DFT results

[MACE-MPA-0 (machine-learned potential)] tetragonal PdCu19 in P4/mmm: GH = 48.02 GPa, Young's modulus (Voigt–Reuss–Hill average) = 128.7 GPa, c11 = 165.6 GPa, c12 = 118.0 GPa, c13 = 119.3 GPa, c33 = 160.3 GPa
[PET-OMAD-S (machine-learned potential)] RuPdAs in F-43m: GH = 62.75 GPa, Young's modulus (Voigt–Reuss–Hill average) = 169.6 GPa, c11 = 314.6 GPa, c12 = 127.5 GPa, c44 = 47.79 GPa, isotropic Poisson ratio (VRH) = 0.351
[PET-MAD-S 1.6 (machine-learned potential)] monoclinic YGa4ScN6 in C2/m: GH = 108.9 GPa, Young's modulus (Voigt–Reuss–Hill average) = 279.3 GPa, highest Gamma-point phonon wavenumber of the calculated cell = 697.6 1/cm, isotropic Poisson ratio (VRH) = 0.282, longitudinal sound velocity vl (polycrystalline) = 7.458 km s⁻¹, S-wave velocity of the polycrystalline material = 4.108 km s⁻¹
[DFT-PBEsol] cubic Rb2CdNiF6 in Fm-3m (remark: not the ground state): GH = 31.87 GPa, Young's modulus (Voigt–Reuss–Hill average) = 83.44 GPa, c11 = 132.9 GPa, c12 = 42.85 GPa, c44 = 25.21 GPa, largest atomic spin magnetic moment = 1.664 μB
[MACE-MPA-0 (machine-learned potential)] Co2FeAl in I4/mmm: GH = 99.89 GPa, Young's modulus (Voigt–Reuss–Hill average) = 260.0 GPa, c11 = 294.2 GPa, c12 = 180.3 GPa, c44 = 145.5 GPa, isotropic Poisson ratio (VRH) = 0.301
[DFT-PBEsol] cubic Ti6In2Se in Fm-3m: GH = 45.40 GPa, Young's modulus (Voigt–Reuss–Hill average) = 119.7 GPa, c11 = 157.8 GPa, c12 = 85.25 GPa, c44 = 52.72 GPa, highest Gamma-point phonon wavenumber of the calculated cell = 367.3 1/cm
[PET-OMat-S (machine-learned potential)] monoclinic PdAuBi4 in P21/c: GH = 14.51 GPa, Young's modulus (Voigt–Reuss–Hill average) = 40.59 GPa, isotropic Poisson ratio (VRH) = 0.399, longitudinal sound velocity vl (polycrystalline) = 2.752 km s⁻¹, S-wave velocity of the polycrystalline material = 1.128 km s⁻¹, ΘD (elastic) = 125.7 K
[MACE-MPA-0 (machine-learned potential)] tetragonal Rh4Cu in I4/m: GH = 104.3 GPa, Young's modulus (Voigt–Reuss–Hill average) = 272.8 GPa, c11 = 351.6 GPa, c12 = 171.9 GPa, c13 = 188.2 GPa, c33 = 326.8 GPa
[rVV10] monoclinic Hf2Sn2S5Se3 in Pm: GH = 19.10 GPa, Young's modulus (Voigt–Reuss–Hill average) = 48.51 GPa, isotropic Poisson ratio (VRH) = 0.270
[DFT-r2SCAN] RbNaPb2Sb2 in Cm: GH = 11.48 GPa, Young's modulus (Voigt–Reuss–Hill average) = 29.18 GPa, isotropic Poisson ratio (VRH) = 0.270, longitudinal sound velocity vl (polycrystalline) = 2.514 km s⁻¹, S-wave velocity of the polycrystalline material = 1.411 km s⁻¹, ΘD (elastic) = 140.6 K
[DFT-PBEsol] Cd3ZnS3Te in Pm: GH = 18.81 GPa, Young's modulus (Voigt–Reuss–Hill average) = 51.02 GPa, isotropic Poisson ratio (VRH) = 0.356, longitudinal sound velocity vl (polycrystalline) = 4.046 km s⁻¹, S-wave velocity of the polycrystalline material = 1.913 km s⁻¹, ΘD (elastic) = 218.3 K
[PET-OMat-S (machine-learned potential)] tetragonal CaTi2In4 in I4/mmm: GH = 30.74 GPa, Young's modulus (Voigt–Reuss–Hill average) = 78.86 GPa, c11 = 90.25 GPa, c12 = 45.70 GPa, c13 = 46.31 GPa, c33 = 87.20 GPa